formula & system & functional & remark & integrated IR absorption intensity per cell, summed over both in-plane polarisations [km/mol] \\
\hline
α-cristobalite SiO2(101) with 4.9 single silanols per nm² & band of the Si-O stretch of OH bonded to Si (one mode per cell) at the reacting site after the step O-Hf(C5H5)(NMe2)(OH)* + H2O → O-Hf(C5H5)(OH)2* + HNMe2 (earlier: HfCp(NMe2)3 binds at O-H and loses NMe2 as HNMe2, then H2O replaces the grafted group's NMe2 with OH, releasing HNMe2), 1.6 nm² cell & PBEsol & not checked against measurements; the product may have lower forms; rough, from few k-points & 140 \\